Calculated properties

With r²SCAN+rVV10, we obtain for Ruddlesden-Popper Sr4Ti3O10 with 4 Sr replaced by Ca per 2 formula units (lowest arrangement found, stress-free, space group Aea2, the ideal Ruddlesden-Popper cell's axes a ≤ b) (remark: this method missed its lab check; the Ruddlesden-Popper cell can't hold tilts that may lower it; the cell is polar, so this may be a frozen ferroelectric's response) a soft-mode frequency along the a axis of 101 1/cm, a frequency of the soft mode polarized along b of 101 1/cm, a polar soft-mode frequency ωSM along c of 193 1/cm, a fractional soft-mode contribution to ε_ion along a of 0.40, a soft-mode share of the b-axis lattice permittivity of 0.40 and a soft-mode fraction of the ionic dielectric constant along c of 0.29.
With r²SCAN+rVV10, we obtain for anatase TiO2 with 2 Y for Ti and 1 Mo for Ti in 8 formula units (lowest arrangement found, stress-free, space group P1, the ideal anatase cell's axes a ≤ b) (remark: this method missed its lab check; the anatase cell is partly reconstructed; the cell is polar, so this may be a frozen ferroelectric's response) a soft-mode frequency along the a axis of 232 1/cm, a frequency of the soft mode polarized along b of 64 1/cm, a polar soft-mode frequency ωSM along c of 154 1/cm, a fractional soft-mode contribution to ε_ion along a of 0.20, a soft-mode share of the b-axis lattice permittivity of 0.17 and a soft-mode fraction of the ionic dielectric constant along c of 0.09.
With DFT (LDA), we obtain for TiO2 (anatase) ((001) film clamped to the lattice of LaNiO3, space group I41/amd, the ideal anatase cell's axes a ≤ b) (remark: the same calculation in r2SCAN+rVV10 missed its lab check; r2SCAN+rVV10 missed a lab check of how strain shifts anatase's soft mode) a soft-mode frequency along the a axis of 233 1/cm, a frequency of the soft mode polarized along b of 233 1/cm, a polar soft-mode frequency ωSM along c of 350 1/cm, a fractional soft-mode contribution to ε_ion along a of 0.80, a soft-mode share of the b-axis lattice permittivity of 0.80 and a soft-mode fraction of the ionic dielectric constant along c of 1.
Calculations on Ruddlesden-Popper Sr2TiO4 with 1 La and 1 Na substituting for Sr per 4 formula units (lowest arrangement found, stress-free, space group Cm, the ideal Ruddlesden-Popper cell's axes a ≤ b) with DFT-PBEsol (remark: the same calculation in r2SCAN+rVV10 missed its lab check; the cell is polar, so this may be a frozen ferroelectric's response) yield a soft-mode frequency along the a axis of 103 1/cm, a frequency of the soft mode polarized along b of 143 1/cm, a polar soft-mode frequency ωSM along c of 212 1/cm, a fractional soft-mode contribution to ε_ion along a of 0.11, a soft-mode share of the b-axis lattice permittivity of 0.39 and a soft-mode fraction of the ionic dielectric constant along c of 0.12.
Calculations on Al-doped rutile TiO2 with 2 Al replacing Ti and 1 O vacancy per 16 formula units (most stable configuration found, (101)-oriented film, -1% in-plane biaxial strain, P1 symmetry, axes of the ideal rutile cell) with DFT (LDA) (remark: the same calculation in r2SCAN+rVV10 missed its lab check; the rutile cell can't hold a distortion that may lower it; for one orientation of the dopants; the cell is polar, so this may be a frozen ferroelectric's response; r2SCAN+rVV10 missed a lab check of how strain shifts anatase's soft mode; undoped rutile TiO2 comes out much too soft) yield a soft-mode frequency along the a axis of 92 1/cm, a frequency of the soft mode polarized along b of 92 1/cm, a polar soft-mode frequency ωSM along c of 68 1/cm, a fractional soft-mode contribution to ε_ion along a of 0.16, a soft-mode share of the b-axis lattice permittivity of 0.22 and a soft-mode fraction of the ionic dielectric constant along c of 0.52.
Calculations on rutile TiO2 with 1 Al for Ti and 1 Ta for Ti in 8 formula units (lowest arrangement found, (001) film at -2% biaxial strain, space group Cm, the ideal rutile cell's axes a ≤ b) with DFT (LDA) (remark: the same calculation in r2SCAN+rVV10 missed its lab check; the cell is polar, so this may be a frozen ferroelectric's response; r2SCAN+rVV10 missed a lab check of how strain shifts anatase's soft mode; undoped rutile TiO2 comes out much too soft) yield a soft-mode frequency along the a axis of 114 1/cm, a frequency of the soft mode polarized along b of 114 1/cm, a polar soft-mode frequency ωSM along c of 131 1/cm, a fractional soft-mode contribution to ε_ion along a of 0.34, a soft-mode share of the b-axis lattice permittivity of 0.34 and a soft-mode fraction of the ionic dielectric constant along c of 0.11.
Calculations on CaHfO3 (perovskite) (P21/c phase, (111) film, biaxial strain of 0%, a ≤ b ≤ c in pseudocubic notation) with DFT (LDA) (remark: the same calculation in r2SCAN+rVV10 missed its lab check; r2SCAN+rVV10 missed a lab check of how strain shifts anatase's soft mode) yield a soft-mode frequency along the a axis of 82 1/cm, a frequency of the soft mode polarized along b of 181 1/cm, a polar soft-mode frequency ωSM along c of 181 1/cm, a fractional soft-mode contribution to ε_ion along a of 0.38, a soft-mode share of the b-axis lattice permittivity of 0.26 and a soft-mode fraction of the ionic dielectric constant along c of 0.26.
Calculations on anatase-type TiO2 with Te occupying 1 of the Ti sites in 16 formula units (unstressed P-4m2 structure, a ≤ b in the ideal anatase setting) with DFT (LDA) (remark: the same calculation in r2SCAN+rVV10 missed its lab check; functionals give different space groups) yield a soft-mode frequency along the a axis of 235 1/cm, a frequency of the soft mode polarized along b of 235 1/cm and a polar soft-mode frequency ωSM along c of 333 1/cm.
With DFT (LDA), we obtain for MgO in the rock-salt structure with Be occupying 2 of the 16 Mg sites in the cell (one special quasirandom structure, (111) film biaxially strained by +1%, space group P1, pseudocubic a ≤ b ≤ c) (remark: the same calculation in r2SCAN+rVV10 missed its lab check; r2SCAN+rVV10 missed a lab check of how strain shifts anatase's soft mode) a soft-mode frequency along the a axis of 398 1/cm, a frequency of the soft mode polarized along b of 445 1/cm, a polar soft-mode frequency ωSM along c of 395 1/cm, a fractional soft-mode contribution to ε_ion along a of 0.10, a soft-mode share of the b-axis lattice permittivity of 0.23 and a soft-mode fraction of the ionic dielectric constant along c of 0.29.
Calculations on rutile TiO2 with 1 Ti replaced by Sc and 1 O by F in a supercell of 16 formula units (minimum-energy configuration among those examined, no residual stress, sp. gr. Cm, rutile parent-cell axes (a ≤ b)) with r²SCAN+rVV10 (remark: this method missed its lab check; functionals disagree on how polar it is; the cell is polar, so this may be a frozen ferroelectric's response; undoped rutile TiO2 comes out much too soft) yield a soft-mode frequency along the a axis of 40 1/cm, a frequency of the soft mode polarized along b of 40 1/cm, a polar soft-mode frequency ωSM along c of 48 1/cm, a fractional soft-mode contribution to ε_ion along a of 0.58, a soft-mode share of the b-axis lattice permittivity of 0.58 and a soft-mode fraction of the ionic dielectric constant along c of 0.54.
Calculations on the rutile modification of TiO2 ((110) film at +0.5% biaxial strain, space group Imma, the ideal rutile cell's axes a ≤ b) with DFT (LDA) (remark: the same calculation in r2SCAN+rVV10 missed its lab check; its symmetry isn't settled; r2SCAN+rVV10 missed a lab check of how strain shifts anatase's soft mode; undoped rutile TiO2 comes out much too soft) yield a soft-mode frequency along the a axis of 103 1/cm, a frequency of the soft mode polarized along b of 103 1/cm, a polar soft-mode frequency ωSM along c of 73 1/cm, a fractional soft-mode contribution to ε_ion along a of 0.55, a soft-mode share of the b-axis lattice permittivity of 0.55 and a soft-mode fraction of the ionic dielectric constant along c of 0.50.
With DFT (LDA), we obtain for TiO2:Hf (rutile, 1 Hf_Ti in 8 f.u.) ((110) film at +2% biaxial strain, space group Cm, the ideal rutile cell's axes a ≤ b) (remark: the same calculation in r2SCAN+rVV10 missed its lab check; functionals disagree on whether it's polar; for one orientation of the dopants; the cell is polar, so this may be a frozen ferroelectric's response; its symmetry isn't settled; r2SCAN+rVV10 missed a lab check of how strain shifts anatase's soft mode; undoped rutile TiO2 comes out much too soft) a soft-mode frequency along the a axis of 18 1/cm, a frequency of the soft mode polarized along b of 18 1/cm, a polar soft-mode frequency ωSM along c of 18 1/cm, a fractional soft-mode contribution to ε_ion along a of 0.72, a soft-mode share of the b-axis lattice permittivity of 0.72 and a soft-mode fraction of the ionic dielectric constant along c of 0.92.
With DFT-PBEsol, we obtain for Al-substituted rutile TiO2 with interstitial hydrogen (8-f.u. supercell, 1 Al_Ti, 1 H_i) (pseudomorphic (110) film on RuO2, lowest-energy arrangement identified, space group P1, parent rutile axes, a ≤ b) (remark: the same calculation in r2SCAN+rVV10 missed its lab check; the cell is polar, so this may be a frozen ferroelectric's response; r2SCAN+rVV10 missed a lab check of how strain shifts anatase's soft mode; undoped rutile TiO2 comes out much too soft) a soft-mode frequency along the a axis of 54 1/cm, a frequency of the soft mode polarized along b of 54 1/cm, a polar soft-mode frequency ωSM along c of 54 1/cm, a fractional soft-mode contribution to ε_ion along a of 0.16, a soft-mode share of the b-axis lattice permittivity of 0.21 and a soft-mode fraction of the ionic dielectric constant along c of 0.26.
With r²SCAN+rVV10, we obtain for an anatase TiO2 supercell of 16 formula units with 1 Ti replaced by Pb and 1 O vacancy (lowest-energy config. found, stress = 0, SG Pm, ideal anatase axes a ≤ b) (remark: this method missed its lab check; the cell is polar, so this may be a frozen ferroelectric's response) a soft-mode frequency along the a axis of 258 1/cm, a frequency of the soft mode polarized along b of 41 1/cm, a polar soft-mode frequency ωSM along c of 311 1/cm, a fractional soft-mode contribution to ε_ion along a of 0.13, a soft-mode share of the b-axis lattice permittivity of 0.30 and a soft-mode fraction of the ionic dielectric constant along c of 0.10.
Calculations on dysprosium-doped TiO2 anatase with interstitial hydrogen (1 Dy in place of Ti and 1 H_int in 8 formula units) (most stable configuration found, fully relaxed cell, P1 symmetry, ideal anatase axes with a ≤ b) with r²SCAN+rVV10 (remark: this method missed its lab check; the cell is polar, so this may be a frozen ferroelectric's response) yield a soft-mode frequency along the a axis of 261 1/cm, a frequency of the soft mode polarized along b of 55 1/cm, a polar soft-mode frequency ωSM along c of 351 1/cm, a fractional soft-mode contribution to ε_ion along a of 0.12, a soft-mode share of the b-axis lattice permittivity of 0.23 and a soft-mode fraction of the ionic dielectric constant along c of 0.42.
With r²SCAN+rVV10, we obtain for TiO2 (anatase, 16 f.u.) with Ti partially replaced by 1 Al and 1 P (most stable configuration found, fully relaxed cell, P1 symmetry, ideal anatase axes with a ≤ b) (remark: this method missed its lab check; the cell is polar, so this may be a frozen ferroelectric's response) a soft-mode frequency along the a axis of 281 1/cm, a frequency of the soft mode polarized along b of 252 1/cm, a polar soft-mode frequency ωSM along c of 329 1/cm, a fractional soft-mode contribution to ε_ion along a of 0.09, a soft-mode share of the b-axis lattice permittivity of 0.18 and a soft-mode fraction of the ionic dielectric constant along c of 0.11.
With DFT (LDA), we obtain for beryllium-doped TiO2 anatase with interstitial hydrogen (1 Be in place of Ti and 2 H_int in 16 formula units) (most stable configuration found, fully relaxed cell, P1 symmetry, ideal anatase axes with a ≤ b) (remark: the same calculation in r2SCAN+rVV10 missed its lab check) a soft-mode frequency along the a axis of 258 1/cm, a frequency of the soft mode polarized along b of 254 1/cm, a polar soft-mode frequency ωSM along c of 341 1/cm, a fractional soft-mode contribution to ε_ion along a of 0.15, a soft-mode share of the b-axis lattice permittivity of 0.29 and a soft-mode fraction of the ionic dielectric constant along c of 0.17.
With r²SCAN+rVV10, we obtain for SrHfO3 perovskite (1 Ga replacing Hf, 1 H interstitial, 8-f.u. cell) (lowest-energy config. found, stress = 0, SG P1, pseudocubic a ≤ b ≤ c) (remark: this method missed its lab check) a soft-mode frequency along the a axis of 215 1/cm, a frequency of the soft mode polarized along b of 204 1/cm, a polar soft-mode frequency ωSM along c of 209 1/cm, a fractional soft-mode contribution to ε_ion along a of 0.08, a soft-mode share of the b-axis lattice permittivity of 0.10 and a soft-mode fraction of the ionic dielectric constant along c of 0.09.
With DFT (LDA), we obtain for LaLuO3 (perovskite) ((001) film, +3% epitaxial strain, P21/m structure, pseudocubic cell with a ≤ b) (remark: the same calculation in r2SCAN+rVV10 missed its lab check; r2SCAN+rVV10 missed a lab check of how strain shifts anatase's soft mode) a soft-mode frequency along the a axis of 75 1/cm, a frequency of the soft mode polarized along b of 69 1/cm, a polar soft-mode frequency ωSM along c of 126 1/cm, a fractional soft-mode contribution to ε_ion along a of 0.18, a soft-mode share of the b-axis lattice permittivity of 0.33 and a soft-mode fraction of the ionic dielectric constant along c of 0.16.
With DFT-PBEsol, we obtain for Mg-substituted rutile TiO2 with interstitial hydrogen (8-f.u. supercell, 1 Mg_Ti, 2 H_i) (minimum-energy configuration among those examined, no residual stress, sp. gr. Cm, rutile parent-cell axes (a ≤ b)) (remark: the same calculation in r2SCAN+rVV10 missed its lab check; undoped rutile TiO2 comes out much too soft) a soft-mode frequency along the a axis of 220 1/cm, a frequency of the soft mode polarized along b of 182 1/cm, a polar soft-mode frequency ωSM along c of 106 1/cm, a fractional soft-mode contribution to ε_ion along a of 0.15, a soft-mode share of the b-axis lattice permittivity of 0.10 and a soft-mode fraction of the ionic dielectric constant along c of 0.41.
Calculations on Al-doped rutile TiO2 with 2 Al replacing Ti and 1 O vacancy per 8 formula units (pseudomorphic (110) film on MoO2, lowest-energy arrangement identified, space group P1, parent rutile axes, a ≤ b) with DFT (LDA) (remark: the same calculation in r2SCAN+rVV10 missed its lab check; the cell is polar, so this may be a frozen ferroelectric's response; r2SCAN+rVV10 missed a lab check of how strain shifts anatase's soft mode; undoped rutile TiO2 comes out much too soft) yield a soft-mode frequency along the a axis of 92 1/cm, a frequency of the soft mode polarized along b of 92 1/cm, a polar soft-mode frequency ωSM along c of 126 1/cm, a fractional soft-mode contribution to ε_ion along a of 0.41, a soft-mode share of the b-axis lattice permittivity of 0.41 and a soft-mode fraction of the ionic dielectric constant along c of 0.26.
Calculations on perovskite-phase BaTiO3 with 1 magnesium and 2 tantalum co-substituted for titanium in every 8 formula units (zero-stress geometry with Cm symmetry, lowest-energy atomic arrangement found, axes chosen so that apc ≤ bpc ≤ cpc) with r²SCAN+rVV10 (remark: this method missed its lab check; the cell is polar, so this may be a frozen ferroelectric's response) yield a soft-mode frequency along the a axis of 114 1/cm, a frequency of the soft mode polarized along b of 89 1/cm, a polar soft-mode frequency ωSM along c of 89 1/cm, a fractional soft-mode contribution to ε_ion along a of 0.42, a soft-mode share of the b-axis lattice permittivity of 0.16 and a soft-mode fraction of the ionic dielectric constant along c of 0.16.
With DFT-PBEsol, we obtain for rutile TiO2 with 2 Ga for Ti and 2 Cl for O in 8 formula units (lowest arrangement found, stress-free, space group Cm, the ideal rutile cell's axes a ≤ b) (remark: the same calculation in r2SCAN+rVV10 missed its lab check; the cell is polar, so this may be a frozen ferroelectric's response; undoped rutile TiO2 comes out much too soft) a soft-mode frequency along the a axis of 79 1/cm, a frequency of the soft mode polarized along b of 79 1/cm, a polar soft-mode frequency ωSM along c of 233 1/cm, a fractional soft-mode contribution to ε_ion along a of 0.19, a soft-mode share of the b-axis lattice permittivity of 0.19 and a soft-mode fraction of the ionic dielectric constant along c of 0.21.
Calculations on GeO2 (anatase) (unstressed I41/amd structure, a ≤ b in the ideal anatase setting) with r²SCAN+rVV10 (remark: this method missed its lab check) yield a soft-mode frequency along the a axis of 322 1/cm, a frequency of the soft mode polarized along b of 322 1/cm, a polar soft-mode frequency ωSM along c of 527 1/cm, a fractional soft-mode contribution to ε_ion along a of 0.69, a soft-mode share of the b-axis lattice permittivity of 0.69 and a soft-mode fraction of the ionic dielectric constant along c of 1.
With DFT-PBEsol, we obtain for perovskite-phase SrTiO3 with 1 magnesium and 2 niobium co-substituted for titanium in every 4 formula units (lowest-energy config. found, stress = 0, SG P1, pseudocubic a ≤ b ≤ c) (remark: the same calculation in r2SCAN+rVV10 missed its lab check; functionals disagree on how polar it is; the cell is polar, so this may be a frozen ferroelectric's response; omits the quantum motion that keeps real SrTiO3 non-polar) a soft-mode frequency along the a axis of 34 1/cm, a frequency of the soft mode polarized along b of 51 1/cm, a polar soft-mode frequency ωSM along c of 68 1/cm, a fractional soft-mode contribution to ε_ion along a of 0.52, a soft-mode share of the b-axis lattice permittivity of 0.22 and a soft-mode fraction of the ionic dielectric constant along c of 0.13.
Calculations on perovskite SrTiO3 with 4 Ca for Sr in 8 formula units (one quasi-random cell, (001) film at 0% biaxial strain, space group Pm, pseudocubic axes a ≤ b) with DFT-PBEsol (remark: the same calculation in r2SCAN+rVV10 missed its lab check; the perovskite cell's tilts and polarity may come from its cation order; for one orientation of the dopants; the cell is polar, so this may be a frozen ferroelectric's response; r2SCAN+rVV10 missed a lab check of how strain shifts anatase's soft mode; omits the quantum motion that keeps real SrTiO3 non-polar) yield a soft-mode frequency along the a axis of 63 1/cm, a frequency of the soft mode polarized along b of 42 1/cm, a polar soft-mode frequency ωSM along c of 95 1/cm, a fractional soft-mode contribution to ε_ion along a of 0.15, a soft-mode share of the b-axis lattice permittivity of 0.24 and a soft-mode fraction of the ionic dielectric constant along c of 0.57.
Calculations on a perovskite cell of 8 SrTiO3 units with 1 of its strontium atoms replaced by magnesium (stress-free, space group Amm2, pseudocubic axes a ≤ b ≤ c) with r²SCAN+rVV10 (remark: this method missed its lab check; the cell is polar, so this may be a frozen ferroelectric's response; omits the quantum motion that keeps real SrTiO3 non-polar) yield a soft-mode frequency along the a axis of 91 1/cm, a frequency of the soft mode polarized along b of 160 1/cm, a polar soft-mode frequency ωSM along c of 160 1/cm, a fractional soft-mode contribution to ε_ion along a of 0.33, a soft-mode share of the b-axis lattice permittivity of 0.12 and a soft-mode fraction of the ionic dielectric constant along c of 0.12.
With DFT-PBEsol, we obtain for MgO in the B1 (NaCl) phase ((001) film, +2% epitaxial strain, I4/mmm structure, pseudocubic cell with a ≤ b) (remark: the same calculation in r2SCAN+rVV10 missed its lab check; r2SCAN+rVV10 missed a lab check of how strain shifts anatase's soft mode) a soft-mode frequency along the a axis of 328 1/cm, a frequency of the soft mode polarized along b of 328 1/cm, a polar soft-mode frequency ωSM along c of 436 1/cm, a fractional soft-mode contribution to ε_ion along a of 1, a soft-mode share of the b-axis lattice permittivity of 1 and a soft-mode fraction of the ionic dielectric constant along c of 1.
With r²SCAN+rVV10, we obtain for MgO in the rock-salt structure with Be occupying 4 of the 16 Mg sites in the cell (one special quasirandom structure, (111) film biaxially strained by -1%, space group P1, pseudocubic a ≤ b ≤ c) (remark: this method missed its lab check; for one orientation of the dopants; r2SCAN+rVV10 missed a lab check of how strain shifts anatase's soft mode) a soft-mode frequency along the a axis of 400 1/cm, a frequency of the soft mode polarized along b of 377 1/cm, a polar soft-mode frequency ωSM along c of 409 1/cm, a fractional soft-mode contribution to ε_ion along a of 0.11, a soft-mode share of the b-axis lattice permittivity of 0.08 and a soft-mode fraction of the ionic dielectric constant along c of 0.07.
With DFT-PBEsol, we obtain for TiO2:Sn (rutile, 1 Sn_Ti in 8 f.u.) (stress-free, space group C2/m, the ideal rutile cell's axes a ≤ b) (remark: the same calculation in r2SCAN+rVV10 missed its lab check; undoped rutile TiO2 comes out much too soft) a soft-mode frequency along the a axis of 43 1/cm, a frequency of the soft mode polarized along b of 43 1/cm, a polar soft-mode frequency ωSM along c of 43 1/cm, a fractional soft-mode contribution to ε_ion along a of 0.42, a soft-mode share of the b-axis lattice permittivity of 0.42 and a soft-mode fraction of the ionic dielectric constant along c of 0.17.
Calculations on TiO2 (anatase, 8 f.u.) with Ti partially replaced by 1 Al and 1 Sb (lowest-energy config. found, stress = 0, SG P-42m, ideal anatase axes, a ≤ b) with DFT (LDA) (remark: the same calculation in r2SCAN+rVV10 missed its lab check) yield a soft-mode frequency along the a axis of 261 1/cm, a frequency of the soft mode polarized along b of 261 1/cm, a polar soft-mode frequency ωSM along c of 382 1/cm, a fractional soft-mode contribution to ε_ion along a of 0.37, a soft-mode share of the b-axis lattice permittivity of 0.37 and a soft-mode fraction of the ionic dielectric constant along c of 0.41.
With DFT (LDA), we obtain for a perovskite cell of 8 SrTiO3 units with 2 of its titanium atoms replaced by hafnium (one quasi-random cell, stress-free, space group Cmc21, pseudocubic axes a ≤ b ≤ c) (remark: the same calculation in r2SCAN+rVV10 missed its lab check; functionals give different space groups; the cell is polar, so this may be a frozen ferroelectric's response; omits the quantum motion that keeps real SrTiO3 non-polar) a soft-mode frequency along the a axis of 38 1/cm, a frequency of the soft mode polarized along b of 38 1/cm, a polar soft-mode frequency ωSM along c of 142 1/cm, a fractional soft-mode contribution to ε_ion along a of 0.63, a soft-mode share of the b-axis lattice permittivity of 0.63 and a soft-mode fraction of the ionic dielectric constant along c of 0.37.